DFT results

crystal  theory  remark  log10 of the backward rate constant in s⁻¹ (300 °C, per site at unit coverages)
reaction Si2H6* + Cl* → SiH3SiH2* + HCl* on Si-terminated CoSi2(111)  harmonic transition-state theory on RPBE//rev-vdW-DF2  a bond is so stretched that an adsorbate may be little more than its pieces; DFT didn't follow the whole path  1.6